With transition-state theory on optB88-vdW//r2SCAN+rVV10 (no better than guessing on published processes), we obtain for the initial uptake of Mo(C6H6)2 after the inhibitor aniline (100 Pa; a layer with a one-molecule gap in each cell wherever it stays) on bare TiN(100) versus amorphous Al2O3 with 7.2 OH per nm² (precursor at 10 Pa) (remark: r2SCAN+rVV10 missed its lab check on sticking probabilities; first steps on ideal surfaces, not a film's selectivity; one patch of a glass that a learned potential made; the slab has a lower form; this approach missed its lab check on selectivity; uptake on TiN(100) is rough) a log10 of the uptake rate on TiN(100) over that on Al2O3 at 150 °C of 5.3.